Calculated properties

[G0W0@ωB97X-D3(BJ)//ωB97X-D3(BJ)] gaseous c-C4H3F5, name: 1,1,2,2,3-pentafluorocyclobutane: electron binding energy of occupied level 7, numbered downward from the highest with degenerate levels taken together = 16.6 eV, electron binding energy of occupied level 8, numbered downward from the highest with degenerate levels taken together = 17.0 eV, electron binding energy of occupied level 9, numbered downward from the highest with degenerate levels taken together = 17.2 eV, electron binding energy of occupied level 10, numbered downward from the highest with degenerate levels taken together = 18.0 eV, electron binding energy of occupied level 11, numbered downward from the highest with degenerate levels taken together = 18.5 eV, electron binding energy of occupied level 12, numbered downward from the highest with degenerate levels taken together = 19.2 eV
[LAK on r2SCAN geometries] amorphous Ga-Zn mixed oxide with a molar Ga-to-Zn ratio of 1:1, O atom (bonded to 1 Ga and 3 Zn; 2.97 Å from the defect) at interstitial H (charge -1; as H on metal; nearest metals Zn at 1.6 Å, Zn at 1.8 Å, Ga at 2.8 Å, Zn at 2.9 Å and Zn at 2.9 Å) (remark: such values missed their lab check; a learned potential made the glass; usually not the lowest form at this charge): ¹⁷O quadrupolar coupling constant C_Q = -2.81 MHz
[r2SCAN+rVV10//rev-vdW-DF2] the reaction AlH(CH3)2* → AlH(CH3)* + CH3* on Al-terminated RuAl(100) precovered with 1.9 dmbd per nm², 1.61 nm² cell, dmbd: 2,3-dimethylbutadiene (remark: the same calculation in rev-vdW-DF2 missed its lab check on clean surfaces' barriers; the clean surface's cell may differ in width): coverage-induced shift of the transition-state energy from its clean-surface value, both relative to the gas phase = 0.28 eV
[HSE06 on r2SCAN geometries] amorphous Ga-Zn mixed oxide with a molar Ga-to-Zn ratio of 1:5, O atom (of a hydroxyl; neighbours Zn at 1.99 Å (which has 4 O), Zn at 2.03 Å (4 O), Zn at 2.31 Å (5 O); H at 0.966 Å; 0.97 Å from the defect) at an O vacancy holding two H (charge +2; as one H on metal and a hydroxyl; the missing O was bonded to 4 Zn; nearest metals Zn at 1.9 Å, Zn at 1.9 Å, Zn at 2.3 Å, Zn at 2.9 Å and Zn at 3.1 Å) (remark: such values missed their lab check; a learned potential made the glass): ¹⁷O quadrupolar coupling constant C_Q = -6.97 MHz, electric field gradient asymmetry parameter = 0.72
[r2SCAN-D4//ωB97X-D3(BJ)] gaseous Mn(EtCp)(OH)⁻, quintet, anion of: (ethylcyclopentadienyl)(hydroxo)manganese: spin-state electronic energy gap (septet minus quintet) = 0.16 eV
[LAK on r2SCAN geometries] amorphous In-Ga-Zn oxide (In:Ga:Zn = 1:4:1), O atom (bonded to 2 Ga and 1 Zn; 2.50 Å from the defect) at an O vacancy holding one H (charge -1; as H on metal; the missing O was bonded to 2 Ga and 1 Zn; nearest metals Ga at 1.5 Å, Ga at 1.5 Å, Zn at 2.1 Å, Zn at 3.5 Å and Zn at 3.6 Å) (remark: such values missed their lab check; a learned potential made the glass; metals trap two of the electrons, and in HSE06 such forms are almost never as stable as charge +1): ¹⁷O quadrupolar coupling constant C_Q = 5.18 MHz
[hybrid DFT (HSE06)] Si, Bi–C complex (Bi_Si–C_Si), charge 0, spin 1/2, about C3v symmetry, nucleus: Si with 4 Si at 2.35 to 2.36 Å, 5.6 Å from the atom with the most spin, mean of 3 alike (remark: the isotropic part lacks core polarization): ²⁹Si isotropic hf coupling (Axx + Ayy + Azz)/3 = -16.5 MHz, A_dip(²⁹Si) (A∥ = A_iso + 2A_dip) = -0.76 MHz
[r2SCAN-D4/SMD//B3LYP-D4] the aqueous oxidation of the Si-H bond of Si(OH)-H on an edge of a ten-atom cage cut from silicon and capped with H, as on a (100) face (a cluster model of silicon) by peracetic acid with HF, 3 further explicit waters, etchant at 1 mol/L, its parts already together, multistep oxidation (remark: this method missed its lab check; the change with temperature is unreliable): lg(k/s⁻¹) per bond from Eyring theory at 80 °C and c(preassociated etchant) = 1 mol/L = 3.0
[r2SCAN+rVV10] a 4-atom Sn cluster on bare β-Si3N4(0001), lowest form found, unreacted with the surface (remark: this method missed its lab check; the surface is metastable, as it has a lower form): per-atom dissociation energy of the supported cluster into isolated adatoms = 0.39 eV, Eb = (E_slab + n E_atom − E_cluster/slab)/n = 4.40 eV, fragmentation energy into adsorbed clusters of 2 and 2 atoms = 0.57 eV
[r2SCAN+rVV10] Ni(111) surface with an adatom, reaction Ni(CH3COO)2* → Ni(CH3COO)2(g) at the added Ni atom (originally bonded to 3 Ni), surface area of 1.30 nm² per cell (remark: not checked against measurements; a structure isn't fully relaxed; another spin state is close in energy): ΔE_des of the etch product = 3.12 eV
[rev-vdW-DF2] SiF4 adsorbed on Si/Ti-terminated C54-TiSi2(131) (axes a < b < c): nearest-neighbour F_ads–Ti_surf distance = 2.28 Å, d_max(F-Si) within the adsorbate = 1.61 Å
[DFT (PBEsol)] non-polar orthorhombic (Pbcn) Hf0.75Zr0.25O2 with Ga on 12.5% of the cation sites and compensating vacancies on 3.12% of the O sites, stress-free, one quasi-random Hf21Zr7Ga4O62 cell (remark: not checked against measurements): ΔE relative to the polar Pca2_1 phase = 60.8 meV per formula unit
[LC-ωPBE-D3(BJ)/SMD//B3LYP-D4] reaction of H₃PO₄ with the zirconium silicate model compound Zr(OSiH₃)₂(OH)-OSiH₃ to break the Zr–O bond under aqueous conditions, 3 extra explicit H2O, [etchant] = 1 M, incoming ligand coordinates to the metal first (remark: this method missed its lab check; the change with temperature is unreliable; the metal has fewer neighbors than in many solids, so may react far more easily than its film; the metal may hold too few waters; ωB97M-V's barriers on metals are below measured ones; forms with a further bridge, which can be much lower, were left out): log10 of the Eyring rate constant per bond (s⁻¹) at 80 °C and 1 M etchant = 4.9, log10 of the Eyring rate constant per bond (s⁻¹) at 160 °C and 1 M etchant = 6.5
[TASK on r2SCAN geometries] InGaZnO₄:As (R3m, 11.1% substitution on the Zn site, [As] = 1.4×10²¹ cm⁻³), crystal with Ga and Zn in separate layers, ordered array of neutral dopants, lattice fixed at undoped r2SCAN, site symmetry 1, no SOC (remark: not checked against measurements; another form is close in energy, and other methods may prefer it): EF − EC = 1.083 eV
[HSE06 ΔSCF on r2SCAN+rVV10 geometries] silanol-terminated SiO₂ (α-cristobalite, (101) face) with 4.9 single ≡Si–OH sites per nm², C atom (in C7H17HfN2O2; bonded to 3 H and C; one of 2 alike) of the adsorbed product of the step O-Hf(NEtMe)3* + HCOOH → O-Hf(NEtMe)2(O2CH)* + HNEtMe (earlier: Hf(NEtMe)4 binds at O-H and loses NEtMe as HNEtMe), adsorbate coverage of 0.61 per nm² (remark: not checked against measurements; the product may have lower forms): C 1s XPS chemical shift with respect to C bonded to 3 H and one C in gaseous tetrakis(ethylmethylamido)hafnium = -0.28 eV
[TASK on r2SCAN geometries] InN (P63mc) with O on 2.78% of the N sites (8.9×10²⁰ cm⁻³), periodic array of neutral dopants, at the undoped r2SCAN lattice, no spin-orbit coupling (remark: the same calculation in HSE06 missed its lab check): calculated Δ(EC − EV) on doping for the host-like band edges = -0.083 eV
[HSE06 ΔSCF on r2SCAN+rVV10 geometries] hydroxylated anatase TiO2(001), with 4.7 terminal OH per nm², Si atom (in H2ISi; bonded to 2 H and I, and to O of the surface) of reacted SiH2I2 (split into H2ISi (on O) and I (on Ti)), coverage 0.78 per nm² (remark: not checked against measurements; the real surface's full reconstruction is left out; other products may be lower): Si 2p3/2 core-level shift relative to Si bonded to 2 H and 2 I in gas-phase SiH₂I₂ = -1.23 eV
[r2SCAN+rVV10] amorphous Nb2O5, reaction Nb-O + H2S → Nb-SH + H-O of one molecule with one Nb-O bond, at one 2.01 Å bond picked as typical, with the attacked Nb bonded to 5 O, and the leaving O to 2 Nb at an angle of 141° to the bond, with the molecule beside it, before it reacts (remark: a learned potential made the glass; other bonds change too): Bader charge on Nb at the site of attack = 2.82 e, leaving O Bader charge = -1.13 e, atoms-in-molecules (AIM) net charge of the molecule's sulfur = 0.12 e, Bader charge on the transferred H atom = 0.00 e
[DFT (r2SCAN)] an O vacancy with added N near the interface of amorphous Al2O3 on amorphous InGa3Zn2O8, 1.1 Å into the amorphous InGa3Zn2O8 from interface 1 (remark: one site in one model; the glass itself may hold the carrier; includes a wider rearrangement of the stack; an unsure charge correction; its depth differs with its charge; the same calculation in HSE06 missed its lab check): (+4/+3) charge transition level above the VBM of amorphous InGa₃Zn₂O₈ = 0.80 eV
[TASK] O interstitial near the interface between HfO₂/SiO₂ and Si₀.₇₅Ge₀.₂₅(001) strained to Si, 0.0 Å into the Si0.75Ge0.25 from interface 1, the upper (001) face of Si0.75Ge0.25 against SiO2, bonded to 2 Si at charge 0, bonded to 2 Si at charge -2 (remark: one site in one model; a metastable level in HSE06; its rebonding leaves an atom further out short of a bond; not converged with the cell's size; the same calculation in HSE06 missed its lab check): energy of the -1/-2 transition level relative to the valence-band edge of Si₀.₇₅Ge₀.₂₅ = 0.84 eV
[r2SCAN on HSE06 geometries] rutile GeO₂, Tc-on-Ge substitution, charge +2, spin 1/2, about D2h symmetry, nucleus: O with 3 Ge at 1.87 to 1.92 Å, 4.4 Å from the atom with the most spin, mean of 8 alike (remark: in a test radical the isotropic part was over 25% off the all-electron value): ¹⁷O isotropic hyperfine coupling constant = -0.69 MHz, anisotropic ¹⁷O hyperfine coupling constant b (A∥ = a + 2b) = -0.54 MHz
[r2SCAN+rVV10 with spin–orbit coupling] 1T-ZrS₂ (monolayer, free-standing), defect: Pd adatom (remark: depends on the cell's size; such values missed their lab check): E(+/2+) - E_VBM = -0.32 eV, E_CBM - E(+/2+) = 1.82 eV, vacuum-aligned ε(+2/+1) = -7.08 eV
[DFT (r2SCAN)] amorphous Ga-Zn mixed oxide with a molar Ga-to-Zn ratio of 1:2, Zn atom (bonded to 4 O; 2.40 Å from the defect) at an O vacancy (charge +2; the missing O was bonded to 1 Ga and 3 Zn; nearest metals Ga at 2.1 Å, Zn at 2.4 Å, Zn at 2.4 Å, Zn at 2.6 Å and Zn at 3.3 Å) (remark: such values missed their lab check; a learned potential made the glass; includes a lasting rearrangement of the glass): ⁶⁷Zn NMR quadrupolar coupling parameter C_Q = 14.9 MHz, electric field gradient asymmetry parameter = 0.66
[DFT (r2SCAN)] carbon-doped GaP (F-43m) with a dopant concentration of 3.9×10²⁰ atoms/cm³ (1.56% of the phosphorus replaced), regularly spaced neutral dopants, constrained to the pristine r2SCAN cell (remark: not checked against measurements): mean linear eigenstrain of the cell = -0.251 %, dopant-induced linear strain normalized to dopant density = -6.51 Å3, calculated lattice-strain contribution to the doping-induced band gap change = -0.013 eV